We ran HSE06 on hydrogen interstitial near the interface of nitrided SiO2 on polar 4H-SiC surfaces (4.9 Å into the 4H-SiC from interface 1, the Si face, (0001), of 4H-SiC against nitrided SiO2, bonded to 1 C + 1 Si at charge +1, bonded to 4 Si at charge -1) (remark: one site in one model; a metastable level; its depth differs with its charge; this method missed its lab check) and found that its transition level above valence band of 4H-SiC (0/-1) is 1.21 eV, its transition level below conduction band of 4H-SiC (0/-1) is 1.93 eV, its transition level above valence band of amorphous SiO2 (0/-1) is 3.71 eV and its transition level below conduction band of amorphous SiO2 (0/-1) is 3.76 eV.